Calculated properties

When Ba3As2O [Pbam, no. 55] is calculated with r2SCAN+rVV10, the atomic volume is 28.6 Å³/atom.

When YFeO4 [I41/amd] is calculated with r2SCAN+U, the m_h (∥ ab) is 1.8 mₑ and the m_h* (∥ c) is 0.58 mₑ.

When Ba3SrB24 [P4/mmm, no. 123] is calculated with r²SCAN, the ε_1 at 633 nm is 12 and the imaginary part of the dielectric constant at a wavelength of 633 nm is 1.9.

We ran r²SCAN on Sc5AsP4 [I4/m] and found that its Fermi-level density of states is 0.10 per eV per atom.

When Ti6RuSi2 [P-62m, no. 189] is calculated with r²SCAN, the Ti 3d contribution to N(E_F) in states per eV per Ti atom is 1.07, the Ru 4d contribution to N(E_F) in states per eV per Ru atom is 0.39 and the Si 3p contribution to N(E_F) in states per eV per Si atom is 0.17.

We ran r2SCAN+rVV10 on K2CaSnTe4 [I-42m, no. 121] and found that its computed SOC-corrected minimum direct gap is 1.26 eV.

When RaNbF6 [C2/m, no. 12] is calculated with r²SCAN, the site-resolved magnetic moment (Nb) is 0.48 Bohr magnetons.

We ran r2SCAN+U on Na2CuCoF6 [P21/c, no. 14] and found that its avg. Bader charge (Na) is 0.91 e, its avg. Bader charge (Cu) is 1.41 e, its avg. Bader charge (Co) is 1.54 e and its avg. Bader charge (F) is -0.79 e.

When Mg3Al2Se6 [R3] is calculated with r2SCAN+rVV10, the NN Al–Se separation is 2.40 Å and the NN Mg–Se separation is 2.46 Å.

When Ca2YPtO6 [P21/c] is calculated with r²SCAN, the normalized volume derivative of the magnetic moment, (V/M)(dM/dV) is 0.08 and the B is 152 GPa.

We ran r²SCAN on Zn2InO2(PO4) [C2/c, no. 15] and found that its valence-band separation E_v1 − E_v2 is 0.00 eV.

We ran r²SCAN on SrBi2Mo4O16 [C2/c, no. 15] and found that its bulk modulus B_0 is 49 GPa.

When Na2CoAuH6 [P-3m1, no. 164] is calculated with r²SCAN, the atomic volume is 11.0 Å³/atom.

We ran r²SCAN on In12Ga2Sn5 [C2/m, no. 12] and found that its principal component of the electric field gradient at the gallium site is 3.20 ×10²¹ V/m², its Ga quadrupolar asymmetry parameter η_Q is 0.52, its abs(C_Q) for Ga is 13.2 MHz and its highest NQR transition frequency for Ga is 6.89 MHz.

When BaVF7 [P21/m, no. 11] is calculated with r²SCAN, the m*_DOS (electrons) is 23 mₑ, the conduction band effective density of states N_c at room temperature is 2.7e+21 cm⁻³, the energy distance from the lowest conduction band to the next is 0.00 eV, the effective mass (holes) is 9.6 mₑ, the density of states effective mass of holes is 8.3 mₑ and the hole effective density of states (Nv) at room temperature is 6e+20 cm⁻³.

When Sr2MgPt3Ga4 [P-4m2, no. 115] is calculated with r²SCAN, the hyperbolic bandwidth is 0.00 eV and the average imaginary part of the interband relative permittivity (800–2500 nm) is 35.